Simulation summary

Calculations on TaCu5Au4 (space group C2/m) with EAM (force field) yield a volume of 14 Å³/atom. With GGA-PBEsol, we obtain for A15 V3Ga (space group Pm-3n) a volume of 13 Å³/atom. Calculations on the cesium chloride CsCl3 (space group R-3m) with HSE yield a volume of 50 Å³/atom. Calculations on the rubidium silver holmium fluoride Rb2AgHoF6 (space group I4/m) with GGA-PBEsol yield a volume of 18 Å³/atom.